Within PBEsol, an isolated Mo atom adsorbed at the B-type ledge of Ru(0001) (triangular microfacet geometry) (remark: the same calculation in r2SCAN+rVV10 missed its lab check on barriers) is found to have a terrace migration energy for hopping, upper terrace of 0.587 eV, an edge-diffusion activation barrier at the lower step edge (hop mechanism) of 0.744 eV, a step-down diffusion barrier via the hopping mechanism, relative to the upper-edge site of 0.999 eV, an additional step-edge barrier for hopping down, taken as descent saddle energy minus terrace saddle energy of 0.618 eV, a push-out barrier for step descent, from the upper edge of 0.542 eV and an ES barrier for descent by exchange, E_saddle(step) − E_saddle(terrace) of 0.162 eV.
a lone rhodium adatom at an A step on Rh(111) whose edge has copper in every second site was studied in r2SCAN+rVV10 (remark: this method missed its lab check on barriers; the slab's magnetism may be an artefact; the added element's arrangement is assumed), where its terrace migration energy for hopping, upper terrace equals 0.227 eV, its edge-diffusion activation barrier at the lower step edge (hop mechanism) equals 0.784 eV, its additional step-edge barrier for hopping down, taken as descent saddle energy minus terrace saddle energy equals 0.773 eV and its ES barrier for descent by exchange, E_saddle(step) − E_saddle(terrace) equals 0.206 eV.
Within PBEsol, Cu/Cu(111), single adatom at a B-type step with alternating Cu and In edge atoms (remark: the same calculation in r2SCAN+rVV10 missed its lab check on barriers; the adatom is metastable, as it's lower once it enters or rearranges the surface; the added element's arrangement is assumed) is found to have a terrace migration energy for hopping, upper terrace of 0.053 eV, an edge-diffusion activation barrier at the lower step edge (hop mechanism) of 0.386 eV, a step-down diffusion barrier via the hopping mechanism, relative to the upper-edge site of 0.572 eV, an additional step-edge barrier for hopping down, taken as descent saddle energy minus terrace saddle energy of 0.458 eV, a push-out barrier for step descent, from the upper edge of 0.065 eV and an ES barrier for descent by exchange, E_saddle(step) − E_saddle(terrace) of -0.049 eV.